{"compound": "tetragonal Cd2SeTe", "space_group": "No. 115", "method": "DFT-HSE06", "theoretical lowest direct bandgap [eV]": 1.121}
{"compound": "Ti2VTa2C5", "space_group": "R-3m", "system": "-1.5% biaxial strain in the (0001) plane", "method": "PET-MAD-S 1.6 (machine-learned potential)", "mean atomic volume [Å^3/atom]": 10.1}